DFT results

Compound & Symmetry & Case & Theory & Remark & Highest-frequency Γ mode without LO–TO splitting [cm^-1] \\
\hline
MgLiSn & F-43m & - & DFT-PBEsol & without LO-TO splitting & 390 \\
Fe2CoMn & P4/mmm & - & PET-OMat-S (machine-learned potential) & without LO-TO splitting & 267 \\
SnSi5Ge6 & P-4m2 & - & PET-OMAD-S (machine-learned potential) & without LO-TO splitting & 393 \\
Mg6SeTe5 & Cmmm & +2.4% equibiaxial strain in (001), other strain components zero & DFT-PBEsol & without LO-TO splitting & 198 \\